{"formula": "Ru(0001) + 1/4 ML O (hcp hollows, 2×2)", "case": "band of the C-H stretch of CH3 bonded to Al and Ru (the higher in wavenumber of 2 such; one mode per cell) at the reacting site after the step AlMe3 → AlMe2* + Me*, cell area 1.0 nm²", "xc": "PBEsol", "remark": "the product may have lower forms", "⟨d⟩ of the stretching bonds [Å]": 1.108}
{"formula": "single zirconium atom on the (110) face of aluminum", "xc": "PBEsol", "remark": "the same calculation in r2SCAN+rVV10 missed its lab check on metal adatoms; the adatom is metastable, as it's lower once it enters or rearranges the surface", "adatom adsorption energy, E_ads = E(slab+atom) − E(slab) − E(atom) [eV]": -6.090}